{"compound": "cubic perovskite caesium magnesium fluoride", "method": "r²SCAN0", "magnetization M [μB per atom]": 0.0}
{"compound": "CaNaP", "space_group": "#129", "method": "GGA-PBE", "magnetization M [μB per atom]": 0.0}